At the PBEsol level, LaRuN$_2$ (#123) shows a 300 K nanowire resistivity for a square cross section 8 nm on a side of 15.6 μΩ cm. At the HSE06 with spin-orbit coupling level, InSnSeCl (#31) shows a minimum direct gap minus fundamental gap from HSE06 with spin-orbit coupling of 0.23 eV and a SOC-induced band gap narrowing (HSE06) of 0.04 eV. According to r2SCAN, Ca2RhH6 (P4/mmm) has a volume per atom of 10.3 Å³/atom. At the r2SCAN level, KSbTe2 (R-3m) shows a volume per atom of 35.9 Å³/atom. At the r2SCAN level, Lu$_2$RhIr (#123) shows a ρ$_{calc}$ of 14.44 g/cm3, an energy relative to the most stable decomposition products of 17 meV atom⁻¹ and an electronic density of states at the Fermi level N(E$_F$) of 0.31 per eV per atom. According to r²SCAN+rVV10, LiY$_3$SiSe$_6$S (#4) has a ρ$_{calc}$ of 5.02 g/cm3, an energy relative to the most stable decomposition products of 1 meV atom⁻¹ and a cohesive energy of 4.96 eV/atom. At the r²SCAN+rVV10 level, CsLi$_2$As (#59) shows an enthalpy of formation of -0.72 eV/atom. At the HSE06 level, Ca(OH)F (Pmn21) shows a computed electronic band gap of 6.92 eV. According to r2SCAN, ZrBeAs (#129) has a ρ$_{calc}$ of 6.21 g/cm3, a cohesive energy of 4.61 eV/atom and an electronic density of states at the Fermi level N(E$_F$) of 0.422 per eV per atom. According to HSE06 with spin-orbit coupling, CsPbH (#166) has a bandgap calculated using HSE06 with SOC of 0.35 eV and a topological gap (HSE06) of 0.35 eV. According to r2SCAN, YGaGeO5 (Pbam) has an enthalpy of formation of -2.62 eV/atom. At the r2SCAN level, Ta$_6$NbAl (#31) shows an enthalpy of formation of -0.13 eV/atom.